calcium gallium hydride CaGaH<sub>5</sub> in P2<sub>1</sub>, #4 by PBEsol => average distance from the Ca site to its 11 nearest neighbors 2.441 Å